Within PET-MAD-S 1.6 (machine-learned potential), Ag$_3$Na$_2$FrSb$_2$ (R$\bar{3}$m) is found to have a Hill shear modulus of 10.47 GPa, a Young's modulus (Voigt–Reuss–Hill average) of 26.43 GPa, a second-order elastic constant C$_{11}$ of 38.04 GPa, a second-order elastic constant C$_{12}$ of 16.63 GPa, a second-order elastic constant C$_{13}$ of 13.83 GPa and a second-order elastic constant C$_{33}$ of 17.60 GPa.
Within HSE06, Mn$_6$CAs$_2$ (P$\bar{3}$1m) (at 10 gigapascals) is found to have a calculated band-gap energy of 0.00 eV.
Within GLLB-SC, PdS$_2$Br$_6$ (P$\bar{1}$) (at 8 gigapascals) (remark: doubtful) is found to have a harmonic mean of the directional hole effective masses of 0.741 mₑ.
Within PBEsol, SrAuSe2 (C2/m) is found to have an electron effective mass m* of 0.17 mₑ.